Simulation summary

Q: What does DFT (r2SCAN) give for an O atom (bonded to 1 In, 1 Ga and 2 Zn; 3.32 Å from the defect) at an O vacancy (charge +2; the missing O was bonded to 2 In and 1 Zn; nearest metals Zn at 2.0 Å, In at 2.4 Å, In at 2.6 Å, In at 3.1 Å and Zn at 3.1 Å) in amorphous In-Ga-Zn oxide (In:Ga:Zn = 4:2:3) (remark: not checked against measurements; a learned potential made the glass; without the cell's charged background, about 0.2 eV higher per unit of positive charge; with the core hole its sign may differ)?
A: The initial-state chemical shift of the O 1s binding energy from its mean in the defect-free film is -0.20 eV and the change in the atom's initial-state O 1s binding energy on introducing the defect is -0.26 eV.

Q: What does PBEsol on HSE06 geometries give for a defect pair of zinc at a substitutional site and fluorine in an interstitial position in diamond cubic Si (No. 227) (charge 0, spin 1/2, about Cs symmetry, nucleus: Si with 4 Si at 2.35 to 2.36 Å, 6.09 Å from the atom with the most spin, mean of 2 alike) (remark: the isotropic part lacks core polarization)?
A: The ²⁹Si isotropic hyperfine coupling constant is -7.71 MHz and the anisotropic ²⁹Si hyperfine constant b (A∥ = a + 2b) is -3.35 MHz.

Q: What does transition-state theory on r2SCAN+rVV10 give for Mo(C6H6)2 adsorbed on a full inhibitor layer of acetic acid (bound by AcOH → C2H3O2* + ½ H2; 7.4 per nm²), less one molecule per cell, on clean W(110) surface (surface cell area 1.48 nm², p = 10 Pa) (remark: not checked against measurements; a structure isn't fully relaxed; with estimated vibrations)?
A: The log10 of the equilibrium fractional coverage of the molecular (non-dissociated) precursor state at 250 °C, ignoring its reactions is -9.5.

Q: What does r2SCAN on HSE06 geometries give for a gallium vacancy in monoclinic Ga₂O₃ (charge -1, spin 1, on the Ga site with 4 O at a mean 1.84 Å, about C2h symmetry, nucleus: O with 2 Ga at 1.97 to 1.98 Å, with the most spin, mean of 2 alike) (remark: in a test radical the isotropic part was over 25% off the all-electron value)?
A: The ¹⁷O A_iso is -51.1 MHz and the uniaxial hyperfine constant b of the oxygen-17 nucleus (A∥ = a + 2b) is -65.2 MHz.

Q: What does HSE06 on r2SCAN geometries give for an In atom (bonded to 5 O; to 6 O without the defect; 2.49 Å from the defect) at an O vacancy (charge +2; the missing O was bonded to 4 In; nearest metals In at 2.3 Å, In at 2.3 Å, In at 2.5 Å, In at 3.0 Å and In at 3.2 Å) in a-InGaO (In:Ga = 3:1) (remark: such values missed their lab check, which had only other elements; a learned potential made the glass; includes a lasting rearrangement of the glass)?
A: The indium-115 quadrupolar coupling C_Q is 139 MHz.

Task: estimate the scalar-relativistic LDA result for a neutral Ga atom interacting with a neutral Tl atom in vacuum (lowest-energy state found, with respect to the isolated atoms) (remark: not checked against measurements).
Answer: pair interaction energy at an interatomic distance of 0.35 Å 8685.3 eV, pair interaction energy at an interatomic distance of 0.4 Å 5969.5 eV, pair interaction energy at an interatomic distance of 0.45 Å 4220.2 eV, pair interaction energy at an interatomic distance of 0.5 Å 3020.3 eV, pair interaction energy at an interatomic distance of 0.6 Å 1588.5 eV and pair interaction energy at an interatomic distance of 0.7 Å 893.4 eV

Q: What does hybrid DFT (HSE06) give for a defect pair of carbon replacing oxygen and fluorine in an interstitial position in alpha-quartz SiO₂ (No. 154) (charge 0, spin 1/2, about C1 symmetry, nucleus: C with 1 F at 1.36 Å and 2 Si at 1.82 Å, part of the defect and with the most spin)?
A: The ¹³C isotropic hyperfine parameter a_iso is 73.3 MHz, the axial component b of the carbon-13 hyperfine tensor (A∥ = a + 2b) is 74.1 MHz, the net spin within the atom's Voronoi cell is 0.770 electrons, the s-projected spin magnetization within the atom's PAW sphere is 0.024 electrons and the p contribution to the site's PAW-sphere spin magnetisation is 0.388 electrons.

Task: estimate the ωB97X-D3(BJ) result for gaseous Si(tBu)Cl3⁺ (doublet, cation of: (tert-butyl)trichlorosilane).
Answer: centre-to-ligand Si–C distance 2.205 angstrom, centre-to-ligand Si–Cl distance 1.986 angstrom, C–Si–Cl valence angle 104 deg and bond angle ∠(Cl–Si–Cl) 114 deg

Task: estimate the transition-state theory on optB88-vdW//r2SCAN+rVV10 result for MoCl5 adsorbed on a full inhibitor layer of butanethiol (bound by BuSH → C4H9S* + ½ H2; 5.7 per nm²), less one molecule per cell, on clean Ru(0001) surface (surface cell area 1.57 nm², p = 10 Pa) (remark: not checked against measurements; it binds more strongly between the inhibitors; the adsorbed precursor is ionized, so this holds only at about one per cell; with estimated vibrations).
Answer: log10 of the equilibrium fractional coverage of the molecular (non-dissociated) precursor state at 400 °C, ignoring its reactions -0.1

Task: estimate the PBEsol on r2SCAN geometries result for vacancy-mediated gold diffusion in NiSi (No. 62) (Si-site species + V_Si pair, cell setting with b < a < c) (remark: the same calculation in r2SCAN missed its lab check).
Answer: Q at fixed vacancy concentration 1.37 eV

Task: estimate the ωB97M-V//ωB97X-D3(BJ) result for gas-phase dissociative attachment (e + GaH(NH₃) → H + Ga(NH₃)⁻, anion made up of weakly associated fragments) (remark: not checked against measurements).
Answer: thermodynamic threshold (T = 0 K) 2.81 eV

Task: estimate the r2SCAN+rVV10 result for hexamethyldisiloxane adsorbed on hydroxylated α-Al2O3(0001), with 15.3 bridging OH per nm² (non-dissociative adsorption, θ = 0.73 nm⁻²).
Answer: min. nonbonded d(H···O), H in adsorbate, O in surface 2.24 angstrom and largest change in Si-O bond length on adsorption 0.010 angstrom

Q: What does PBEsol + Boltzmann transport give for ZrP (Fm-3m) (remark: the same calculation in r2SCAN missed its lab check; the mean free path is too short for Boltzmann transport to be reliable)?
A: The λ_mfp at 295 K, from ρλ/ρe-ph is 4.12 nm and the current-weighted mean electron scattering length λ_mfp at 295 K is 4.29 nm.

Task: estimate the r2SCAN-D4/SMD//B3LYP-D4 result for the aqueous cleavage of the Si-N bond of Si(CH3)2(NH2)-NHSiH3 (a cluster model of SiCN) by water (helped by H3PO4) (3 further explicit waters, etchant at 1 mol/L, associative path) (remark: this method missed its lab check).
Answer: relative Gibbs energy of the post-reaction complex (25 °C, separated reactants as zero) -49.7 kJ/mol

Task: estimate the harmonic transition-state theory on rev-vdW-DF2 result for the reaction SiH2I* → SiH2* + I* on Si-terminated IrSi(011) (axes b < a < c) (remark: this method missed its lab check on barriers).
Answer: log10 k_fwd (s⁻¹) at 200 °C 11.4, log10 k_fwd (s⁻¹) at 300 °C 11.6, log10 k_fwd (s⁻¹) at 400 °C 11.8 and log₁₀(k_−1/s⁻¹), reverse step, per site with θ = 1 for each reacting adsorbate, T = 300 °C 9.8

Task: estimate the hybrid DFT (HSE06) result for an O vacancy near the interface of amorphous Al2O3 on amorphous InGa3Zn2O8 (1.9 Å into the amorphous Al2O3 from interface 2, at a site bonded to 2 Al) (remark: one site in one model).
Answer: net magnetic moment (spin only) in charge state +2 0.00 μ_B and d_min(Al–Al) across the vacancy, q = +2 4.62 angstrom

Q: What does HSE06-D3(BJ)//r2SCAN+rVV10 give for the etch step (*Ge)2GeF2 + HF(g) → (*Ge)GeF3 + *GeH (HF breaking the Ge-Ge back bond; once the site has reacted with 1 F2) on F-Ge(111) surface with each top Ge atom singly terminated (1.25 nm² surface cell) (remark: not checked against measurements; an adsorbed atom starts beneath the surface; other bonds change too)?
A: The energy of the product state with respect to the non-interacting reactants is 0.23 eV.

Task: estimate the r2SCAN+rVV10//rev-vdW-DF2 result for the reaction RhCp(CO)2(g) + 3/2 SiH2Cl2(g) → RhSi(s) + CpH(g) + 1/2 SiCl2(g) + 2 CO(g) + 2 HCl(g) (remark: this method missed its lab check, putting depositions too far uphill).
Answer: electronic energy of reaction 2.12 eV, Gibbs reaction energy at 200 °C, all gases at 1 bar each 0.09 eV, Gibbs reaction energy at 300 °C, all gases at 1 bar each -0.31 eV and Gibbs reaction energy at 400 °C, all gases at 1 bar each -0.71 eV

Task: estimate the rev-vdW-DF2 result for the reaction Ni(CH2CHCH2)Cp(g) + 1.089 AlH(CH3)2(g) → NiAl(s) + 0.08929 AlCp(g) + 1.946 CpH(g) + 11/4 H2(g) (remark: this method missed its lab check, putting depositions too far uphill).
Answer: electronic energy of reaction -0.80 eV, Gibbs reaction energy at 200 °C, all gases at 1 bar each -2.35 eV, Gibbs reaction energy at 300 °C, all gases at 1 bar each -2.60 eV and Gibbs reaction energy at 400 °C, all gases at 1 bar each -2.85 eV

Task: estimate the CCSD(T)//PBE0-D3(BJ) result for the gas-phase reaction Si(NHMe)4 → SiH(NHMe)3 + HN=CH2 (remark: not checked against measurements).
Answer: enthalpy change of the reaction at 298 K 174.7 kJ/mol

Task: estimate the optB88-vdW//r2SCAN+rVV10 result for the reaction SiH3(NiPr2) → C6H16NSi* + H* (by C-H scission; SiH3(NiPr2) = (diisopropylamino)silane) at a full inhibitor layer of aniline (bound by aniline → C6H6N* + ½ H2; 5.4 per nm²), less one molecule per cell, on clean Cu(111) surface (1.48 nm² supercell) (remark: not checked against measurements).
Answer: apparent barrier (transition state vs. separated reactants) 2.27 eV, activation barrier relative to the adsorbed state 2.85 eV, shift of the transition-state energy by the inhibitor, inhibited less uninhibited surface, each at its best site 1.85 eV and ΔE_rxn (separated reactants → adsorbed products) 1.93 eV

Q: What does HSE06 on r2SCAN geometries give for a Zn atom (bonded to 4 O at 1.92 to 2.03 Å) in amorphous In-Zn oxide (In:Zn = 1:2) (defect-free, quenched sample 2) (remark: such values missed their lab check; a learned potential made the glass; the sign means little, as η is near 1)?
A: The ⁶⁷Zn quadrupole coupling constant (C_Q) is 13.1 MHz.

Task: estimate the r2SCAN with semicore states result for a Zn atom (bonded to 4 O at 1.89 to 2.08 Å) in amorphous In-Ga-Zn oxide (In:Ga:Zn = 1:1:4) (defect-free, quenched sample 4) (remark: such values missed their lab check; a learned potential made the glass).
Answer: ⁶⁷Zn quadrupole coupling constant (C_Q) -21.6 MHz

Task: estimate the r2SCAN on HSE06 geometries result for a defect pair of carbon replacing silicon and oxygen replacing nitrogen in beta-Si₃N₄ (charge -2, spin 1/2, on the N site with 3 Si at a mean 1.74 Å, about C1 symmetry, nucleus: C with 2 N at 1.45 to 1.46 Å and 1 Si at 1.95 Å, part of the defect and with the most spin).
Answer: net spin within the atom's Voronoi cell 0.703 electrons